Computed values

TM run on ordered Hg0.25Zn0.75S0.25Te0.75 in No. 156, neutral mercury-on-sulfur antisite (Hg_S), 32-atom host supercell, chemical potentials taken from the elemental phases (remark: doubtful: it includes the strain energy of another functional's geometry) finished: formation energy = 2.94 eV
PET-OMat-S (machine-learned potential) run on PtNi14Cu in No. 38, neutral nickel vacancy (V_Ni) (site 5 of 7), 48-atom host supercell, chemical potentials taken from the elemental phases finished: formation energy = 1.51 eV